Simulation summary

With DFT (PBEsol), we obtain for W8NbMo (P-1) (-4.5% biaxial strain in (001), no Poisson relaxation) a calculated band gap of 0.00 eV.
Calculations on Ti2AgCuGa2 (P-6m2) (at 12 GPa) with r2SCAN meta-GGA yield a volume per atom of 14.2 Å^3/atom.
Calculations on α-gallium nitride with HISS yield a softest optical mode frequency at q = 0 (negative if unstable) of 152.2 cm^-1.
With rVV10, we obtain for tin monoxide (Pmn21) ([100]–[010] shear strain: +1.5%) (remark: without LO-TO splitting) a top zone-centre optical mode of 460 cm^-1.
With AM05, we obtain for NbPdS2 (R-3m) a volume per atom of 17.1 Å^3/atom.
With HSE06 hybrid DFT, we obtain for LaAg4 (I4/mmm) an electronic density of states near the Fermi level (within about 0.4 eV) of 0.389 states/eV per atom.
Calculations on KAsS2 (P-3m1) with BEEF-vdW yield a calculated lowest direct band-gap energy E_dir of 1.791 eV.
With DFT-LDA, we obtain for MgHg2ZnTe4 (P3m1) ([11-20]–[0001] shear strain: +3.38%) (remark: doubtful: the gap is so narrow that the bands may be crossed or inverted) a calculated lowest direct band-gap energy E_dir of 0.033 eV.
Calculations on ZrIr2Zn (P4/mmm) with PET-OMat-S (machine-learned potential) yield a volume per atom of 15.8 Å^3/atom.
Calculations on Hf8Al3Pb (P422) with PET-OMat-S (machine-learned potential) yield a volume per atom of 21.1 Å^3/atom.
With DFT (PBEsol), we obtain for Cd2Mg2STeSe2 (Amm2) (remark: doubtful) a static ε_r of 9.1.
Calculations on LiYPdGe (F-43m) with SevenNet-0 (machine-learned potential) (remark: without LO-TO splitting) yield a top zone-centre optical mode of 335 cm^-1.